Calculated properties

[AM05] CsPO₂H₂ (space group Pnma, No. 62), Sb(P), 1 in 8 (remark: doubtful: it includes the strain energy of another functional's geometry): substitution energy E_sub = 4.16 eV
[DFT (r2SCAN)] SrHg₂In₂ (space group I4/mmm, No. 139), Cd(In), 1 in 10: substitution energy E_sub = 0.09 eV
[PET-OMat-S (machine-learned potential)] BaMgAsF (space group P4/nmm, No. 129), Ge(As), 1 in 8: substitution energy E_sub = 1.89 eV
[hybrid DFT (HSE06)] Mg₄PdAg₂ (space group R3̄m, No. 166), Hg(Ag), 1 in 8: substitution energy E_sub = -0.27 eV